r2SCAN predicts that Ru at the Σ3 (111)[1-10] symmetric tilt grain boundary (coherent twin) in fcc Cu (substituting for Cu, 1.51 solute atoms per nm²) (remark: the solute's site lies off the boundary plane) has a nearest-neighbor Ru-Cu distance (shortest) of 2.55 Å, a net Bader charge of the Ru solute atom of -0.24 e and a grain boundary expansion relative to the clean boundary, measured along the boundary normal of 0.03 Å.